ruthenium metal (Fm-3m), compressed along the [100] axis, cell otherwise free to relax | r²SCAN (remark: run without spin, though a magnetic state lies lower at the highest stress; past the first instability in r2SCAN) | distance between the Ru-Ru neighbours that the load stretches most (at 16% compressive strain): 2.886 Å
gaseous Pt(CO)3(py), name: tricarbonyl(pyridine)platinum | G0W0@ωB97X-D3(BJ)//ωB97X-D3(BJ) (remark: not checked against measurements) | binding energy of occupied level 19 (counted from the highest, with levels of like energy grouped): 21.1 eV | binding energy of occupied level 20 (counted from the highest, with levels of like energy grouped): 24.8 eV | binding energy of occupied level 21 (counted from the highest, with levels of like energy grouped): 25.8 eV | binding energy of occupied level 22 (counted from the highest, with levels of like energy grouped): 29.6 eV | binding energy of occupied level 23 (counted from the highest, with levels of like energy grouped): 34.4 eV